Computed values

Compound; Symmetry; Case; Functional; Remark; Result
GdTaO3; P21; (001) surface; r2SCAN meta-GGA; may be polar; E_surf 1.80 J/m^2
CsCu2Br3(3 1 1) slab; Cmcm; -; r2SCAN+rVV10; -; E_surf 0.26 J/m^2
Hf4ZrAl3C7; P3m1; -; the bands' velocities (r2SCAN, with PBEsol's spin-orbit correction); -; ħω_p (r2SCAN, incl. any SOC correction) 2.87 eV
CsCd2InTe4; P3121; (0001) surface; r2SCAN meta-GGA; perhaps lowered by a distortion; E_surf 0.22 J/m^2
ordered Na0.5Li0.5Ca2SbO; P4/mmm; -; r2SCAN+rVV10; -; formation energy -1.91 eV/atom
KMn2FeO6; C2/m; temperature: 300; Boltzmann equation in the hybrid HSE06; -; "average phonon linewidth as a percentage of frequency at room temperature from a BTE calculation at the HSE06 level 1.42 %; ratio of coherences' conductivity κC to total lattice thermal conductivity at room temperature (Boltzmann equation, HSE06) 2.51 %"
Mg2AsN3(1 0 0) slab; Cmc2_1; -; r2SCAN meta-GGA; -; E_surf 1.49 J/m^2
TaMo2; P4/mmm; -; r2SCAN meta-GGA; -; volume per atom 16.3 Å³ per atom
Mo3B2; P4/mbm; -; r2SCAN meta-GGA; -; volume per atom 11.4 Å³ per atom
AlBO3; Cmcm; -; r2SCAN meta-GGA; -; optical dielectric constant calculated with r2SCAN 2.98
Y3GaC; Pm-3m; -; DFT-LDA; -; magnetic moment 0.00 μB/atom
BeCo2S4; Fd-3m; -; r2SCAN meta-GGA; -; "rigidity modulus 77 GPa; tensile modulus 191 GPa"
MgRuAlB6; Pbam; -; HSE06 hybrid DFT; -; calculated bandgap 0.00 eV
PbSb2O6-type CaSb2O6; -; -; r2SCAN meta-GGA; -; calculated minimum direct band gap 4.01 eV
TaTe5; Cmcm; -; vdW-DF-cx; -; formation energy -0.15 eV/atom
LiBaIrF6; P-31c; -; HSE06 hybrid DFT; -; "HSE06 Raman shift of the most intense line 564 cm⁻¹; dS/dΩ of the strongest Raman line with ω > 50 cm⁻¹ (HSE06) 30.8 10⁻⁹ per cm and steradian; total Raman dS/dΩ (HSE06, non-LO modes with ω > 50 cm⁻¹) 86.1 10⁻⁹ per cm and steradian; fraction of the total integrated Raman intensity in the strongest peak (HSE06) 36 %; highest Γ-point phonon frequency without LO–TO splitting (HSE06) 570 cm⁻¹"